| Crystal | Symmetry | System | Theory | Remark | Result |
|---|---|---|---|---|---|
| HCOO* on C₆H₆-precovered Mo(110), 1.7 C₆H₆ nm⁻² | - | slab cell with a surface area of 1.75 nm² | rev-vdW-DF2 | - | Bader charge on the adsorbate (net) -1.35 e; ΔΦ_ads 0.01 eV; ω_max of the adsorbate (harmonic) 2946 cm^-1 |
| HfSiO4 | I41/amd | vanadium (V, which isn't a vacancy) on Hf's site, charge -2, spin 3/2, about C2v symmetry, nucleus: Si with 4 O at 1.60 to 1.64 Å, 3.49 Å from the atom with the most spin, mean of 2 alike | r2SCAN on HSE06 geometries | - | Voronoi atomic spin population ρ 0.003 electrons |
| adsorbed HCOOH → adsorbed COOH + adsorbed H on Ru(0001) bearing 1.9 adsorbed chd per nm² | - | 1.59 nm² cell, chd: 1,3-cyclohexadiene | r2SCAN+rVV10//rev-vdW-DF2 | the same calculation in rev-vdW-DF2 missed its lab check on clean surfaces' barriers | forward activation barrier from the adsorbed reactant 0.10 eV; reverse Ea relative to isolated adsorbed products 1.14 eV |
| zinc-blende BN | - | interstitial magnesium, in the q = +2 charge state | r2SCAN + T-matrix | not checked against measurements; the defect's scattering is probably a little low; a charged defect's resonance can depend on the cell's size | frequency of the lowest phonon-scattering resonance, sharp or broad, determined from scattering phase shifts 9.3 THz |
| adsorbed CH₃CHC on θ-CuAl₂(101) with mixed Al/Cu termination | - | - | r2SCAN+rVV10//rev-vdW-DF2 | the same calculation in rev-vdW-DF2 missed its lab check | formation energy relative to CH₄(g) and H₂(g) 3.57 eV |
| Ir | No. 225 | cleavage fracture on a (111) plane decorated with Rh_Ir substitutional defects, 3.91 Rh atoms/nm² (1 per 4 primitive in-plane cells), charge-neutral supercell, cleavage plane between atomic layers 2.22 Å apart, Rh in the crystal prior to cleavage | r²SCAN | estimated from the stress that remains | elongation along the sheet normal -0.02 Å |
| gas-phase reaction MoO₂I₂ + CH₃CH(CH₃)OH → MoO₂(CH₃CH(CH₃)O)I + HI | - | - | ωB97X-D3(BJ) | - | bond length r(Mo–I) (reactant 1, reacting bond) 2.57 Å; MBO(Mo–I) for the reacting bond in the first reactant 1.12; atomic charge of Mo in the first reactant from Hirshfeld population analysis 0.75 e; H–O bond length (reacting bond, second reactant) 0.96 Å; H-O Mayer BO (reacting bond, reactant 2) 0.98 |
| bare Ta(110) | - | surface Ta atom (bonded to 10 Ta, and to Ge of the adsorbate; 0.1 Å above the adsorbate-free surface's top heavy atom) beside reacted GeH4 (split into GeH (on Ta) and 3 × H (on Ta)), coverage 0.81 per nm² | r2SCAN+rVV10 | other products may be lower | smallest bonded Ta–Ta distance 2.81 Å; d_max(Ta–Ta) 3.33 Å; interatomic distance of the Ta-Ge bond (substrate to adsorbate) 2.92 Å |